Simulation summary

Formula; Symmetry; Case; Method; Remark; Result
SnGe; Fmmm; +3.6% shear strain between [100] and [010]; DFT (r2SCAN); -; "electronic density of states near the Fermi level (within about 0.2 eV) 0.351 states/eV per atom; average Fermi velocity 9.335 10⁵ m/s; strain energy per atom 2.592 meV per atom; shear stress τ 1.124 GPa"
Cd₂Mg; C2/m; -1% (001) biaxial strain; DFT (r2SCAN); -; electronic density of states near the Fermi level (within about 0.2 eV) 0.247 states/eV per atom
NiAs-type palladium antimonide; -; -; DFT (r2SCAN); -; "electronic density of states near the Fermi level (within about 0.2 eV) 0.437 states/eV per atom; average Fermi velocity 8.009 10⁵ m/s"
niobium monosulfide; F-43m; -; DFT (PBEsol); -; "electronic density of states near the Fermi level (within about 0.2 eV) 1.214 states/eV per atom; average Fermi velocity 3.965 10⁵ m/s; ΔE relative to P-6m2 728.7 meV per atom"
Al₃GaEu₂; R-3m; -; SCAN; doubtful; "electronic density of states near the Fermi level (within about 0.2 eV) 1.131 states/eV per atom; spin polarization near EF 61.95 %"
NiPtLuSi₂; I4mm; -; SCAN; -; electronic density of states near the Fermi level (within about 0.2 eV) 0.393 states/eV per atom
WRuCN; P-6m2; -; DFT (PBE); -; electronic density of states near the Fermi level (within about 0.2 eV) 0.653 states/eV per atom
ZnCoPb₂Se₄; P4/mmm; -; DFT (PBEsol); -; "electronic density of states near the Fermi level (within about 0.2 eV) 0.590 states/eV per atom; spin polarization near EF -71.57 %"